DFT results

| Crystal | Symmetry | Theory | Shear modulus G [GPa] | E-modulus [GPa] |
|---|---|---|---|---|
| hexagonal Fe3GeTa2 | P63/mmc, no. 194 | r²SCAN | 105 | 266 |
| orthorhombic O5PaTa | Pbcm, no. 57 | r²SCAN | 75 | 197 |